DFT results

1. Y4C [P-3m1]: DFT-r2SCAN absorptive part ε2 of the interband dielectric function averaged from 800 to 2500 nm 17
2. La3IrIn3Ge2 [P-62m]: DFT-r2SCAN absorptive part ε2 of the interband dielectric function averaged from 800 to 2500 nm 17
3. Pd8In2P [Immm]: DFT-r2SCAN absorptive part ε2 of the interband dielectric function averaged from 800 to 2500 nm 38
4. Y2Ru2Ga2C [C2/m]: DFT-r2SCAN absorptive part ε2 of the interband dielectric function averaged from 800 to 2500 nm 23
5. Sc4Al3Ge [Pmm2]: DFT-r2SCAN absorptive part ε2 of the interband dielectric function averaged from 800 to 2500 nm 26
6. Ba2Mg3AgSn4 [P-4m2]: DFT-r2SCAN absorptive part ε2 of the interband dielectric function averaged from 800 to 2500 nm 17
7. ZnGa5O8 [F-43m]: DFT-r2SCAN absorptive part ε2 of the interband dielectric function averaged from 800 to 2500 nm 1.8
8. La3Au2Zn2Si4 [Immm]: DFT-r2SCAN absorptive part ε2 of the interband dielectric function averaged from 800 to 2500 nm 24
9. Ti3Mn2Pd [P4/mmm]: DFT-r2SCAN absorptive part ε2 of the interband dielectric function averaged from 800 to 2500 nm 42
10. YAgZnAl [F-43m]: DFT-r2SCAN absorptive part ε2 of the interband dielectric function averaged from 800 to 2500 nm 7.9
11. Ba2NiP2 [C2/m]: r2SCAN+rVV10 absorptive part ε2 of the interband dielectric function averaged from 800 to 2500 nm 12
12. YCuBi2 [P4/nmm]: r2SCAN+rVV10 absorptive part ε2 of the interband dielectric function averaged from 800 to 2500 nm 23
13. FePdPtAg [P4mm]: DFT-r2SCAN absorptive part ε2 of the interband dielectric function averaged from 800 to 2500 nm 30
14. Hf2Rh2Au [P4/mbm]: DFT-r2SCAN absorptive part ε2 of the interband dielectric function averaged from 800 to 2500 nm 43
15. Zr2AgGa3 [Cm]: DFT-r2SCAN absorptive part ε2 of the interband dielectric function averaged from 800 to 2500 nm 33
16. La6RuRh2Pt [R3]: DFT-r2SCAN absorptive part ε2 of the interband dielectric function averaged from 800 to 2500 nm 31